r2SCAN+D3(BJ)-ATM run on CN3Nb2Zr2 [#160], (11-20) facet, 7.9 Å slab finished: N(E) within ~0.2 eV of E_F = 0.388 states/eV per atom
PBEsol run on Mg2RhZr [#99], (110) facet, 9.2 Å slab finished: N(E) within ~0.2 eV of E_F = 0.781 states/eV per atom
r2SCAN+D3(BJ) run on Ag2Al [C2/c], (100) surface, 14.2 Å film finished: N(E) within ~0.2 eV of E_F = 0.283 states/eV per atom
HSE06 run on Al6Sc2Zr [#191], (10-10) facet, 6.6 Å slab finished: N(E) within ~0.2 eV of E_F = 0.367 states/eV per atom
r2SCAN+rVV10 run on AlMg2Rh2 [#127], (100) facet, 6.3 Å slab finished: N(E) within ~0.2 eV of E_F = 0.427 states/eV per atom
SCAN+rVV10 run on SnV [#191], (10-10) facet, 12.5 Å slab finished: N(E) within ~0.2 eV of E_F = 0.661 states/eV per atom
HSE06 run on Al3Cu2NiY3 [#189] finished: N(E) within ~0.2 eV of E_F = 0.571 states/eV per atom
PBEsol run on Ga6La2Ni [#225], (111) facet, 5.1 Å slab finished: N(E) within ~0.2 eV of E_F = 0.771 states/eV per atom
HSE06 run on InNSc2 [#194], (10-10) facet, 11.2 Å slab finished: N(E) within ~0.2 eV of E_F = 0.456 states/eV per atom
r2SCAN+rVV10+SOC run on Pd4PtTa2 [#12] finished: N(E) within ~0.2 eV of E_F = 0.485 states/eV per atom
r2SCAN+SOC run on AsLaRu2Si [#107] finished: N(E) within ~0.2 eV of E_F = 0.423 states/eV per atom
r2SCAN run on AlRuZr [#63], (100) facet, 4.1 Å slab finished: N(E) within ~0.2 eV of E_F = 0.853 states/eV per atom
r2SCAN+rVV10 run on CoCu4Pt [#164] finished: N(E) within ~0.2 eV of E_F = 0.447 states/eV per atom, spin polarization near the Fermi level = -31.77 %, maximum site-projected spin moment = 2.010 μ_B
vdW-DF-cx run on Pd8AuIn2 [C2/m], (110) surface, 7.7 Å film finished: N(E) within ~0.2 eV of E_F = 0.579 states/eV per atom
PBEsol run on Pt2AuAg8 [C2/m], (100) surface, 7.0 Å film (remark: doubtful) finished: N(E) within ~0.2 eV of E_F = 0.349 states/eV per atom
HSE06 run on Fe6CoPt2Ni [P4mm], (110) surface, 5.8 Å film finished: N(E) within ~0.2 eV of E_F = 0.288 states/eV per atom, maximum site-projected spin moment = 3.568 μ_B
PBEsol run on Co3NiPt3 [#160] finished: N(E) within ~0.2 eV of E_F = 1.048 states/eV per atom, spin polarization near the Fermi level = -58.87 %, maximum site-projected spin moment = 1.936 μ_B
HSE12s run on Au3Mg2SnSr3 [#38] (remark: doubtful) finished: N(E) within ~0.2 eV of E_F = 0.511 states/eV per atom
HSE06 run on In2Mg5Sn2, (001) slab, ca. 12 Å thick, in the ordered crystal's own setting, outermost In sites occupied by Al (remark: doubtful) finished: N(E) within ~0.2 eV of E_F = 0.322 states/eV per atom
HSE06 run on PtCu2, (001) film, about 11 Å thick, with Ni for the outermost Cu finished: N(E) within ~0.2 eV of E_F = 0.271 states/eV per atom, spin polarization near the Fermi level = -19.08 %, maximum site-projected spin moment = 1.047 μ_B
r2SCAN run on C2Nb4PSn [#187] finished: N(E) within ~0.2 eV of E_F = 0.416 states/eV per atom
r2SCAN+D3(BJ)-ATM+SOC run on Sc6IrAs2 [P-62m], (10-10) surface, 6.3 Å film finished: N(E) within ~0.2 eV of E_F = 0.939 states/eV per atom
MS1 run on YPt3P [I4mm], (100) surface, 7.9 Å film finished: N(E) within ~0.2 eV of E_F = 0.527 states/eV per atom
LDA run on PoY [#225], (001) facet, 12.5 Å slab finished: N(E) within ~0.2 eV of E_F = 0.675 states/eV per atom
HSE06 run on CoSn4 [#142], (001) facet, 17.3 Å slab (remark: doubtful) finished: N(E) within ~0.2 eV of E_F = 0.394 states/eV per atom
r2SCAN run on V3Cu [Cmmm] finished: N(E) within ~0.2 eV of E_F = 0.883 states/eV per atom, Fermi-surface average of v_F = 3.412 10⁵ m/s
PBEsol run on BaMg2Sn2 [#129], (100) facet, 7.3 Å slab finished: N(E) within ~0.2 eV of E_F = 0.426 states/eV per atom
PBEsol run on Mg2Zr2Ti [I4/mmm], (110) surface, 8.5 Å film finished: N(E) within ~0.2 eV of E_F = 1.160 states/eV per atom
HSE06 run on AuPtTi [#129], (001) facet, 8.5 Å slab finished: N(E) within ~0.2 eV of E_F = 0.771 states/eV per atom
r2SCAN run on NbTaVW, (110) slab, thickness ≈ 11 Å finished: N(E) within ~0.2 eV of E_F = 1.189 states/eV per atom
HSE06 run on InLu2Ni2, (100) slab, ~7 Å thick, outermost Lu replaced by La finished: N(E) within ~0.2 eV of E_F = 0.425 states/eV per atom
r2SCAN+SOC run on C3GeSi3Sn [#38] finished: N(E) within ~0.2 eV of E_F = 0.081 states/eV per atom